Simulation summary

With r2SCAN+rVV10, we obtain for amorphous Ge45Te50Se5 (remark: a learned potential made the glass) a harmonic heat capacity (500 K) of 0.246 J/(g K) and a harmonic heat capacity (600 K) of 0.246 J/(g K).
Calculations on amorphous Ge23Sb11Se66 with r2SCAN+rVV10 (remark: a learned potential made the glass) yield a harmonic heat capacity (100 K) of 0.209 J/(g K), a harmonic heat capacity (150 K) of 0.250 J/(g K), a harmonic heat capacity (200 K) of 0.270 J/(g K), a harmonic heat capacity (250 K) of 0.281 J/(g K), a harmonic heat capacity (300 K) of 0.287 J/(g K) and a harmonic heat capacity (400 K) of 0.294 J/(g K).
Calculations on amorphous silicon aluminum boron titanium oxide (Al/(Si+Al+B+Ti) = 0.27, B/(Si+Al+B+Ti) = 0.11, Ti/(Si+Al+B+Ti) = 0.07) with r2SCAN+rVV10 (remark: a learned potential made the glass; the cells have voids) yield a harmonic heat capacity (100 K) of 0.265 J/(g K), a harmonic heat capacity (150 K) of 0.420 J/(g K), a harmonic heat capacity (200 K) of 0.551 J/(g K), a harmonic heat capacity (250 K) of 0.662 J/(g K), a harmonic heat capacity (300 K) of 0.754 J/(g K) and a harmonic heat capacity (400 K) of 0.892 J/(g K).
With r2SCAN+rVV10, we obtain for amorphous tantalum hafnium oxide (Ta0.8Hf0.2O2.4) (remark: a learned potential made the glass) a harmonic heat capacity (100 K) of 0.126 J/(g K), a harmonic heat capacity (150 K) of 0.183 J/(g K), a harmonic heat capacity (200 K) of 0.227 J/(g K), a harmonic heat capacity (250 K) of 0.261 J/(g K), a harmonic heat capacity (300 K) of 0.287 J/(g K) and a harmonic heat capacity (400 K) of 0.321 J/(g K).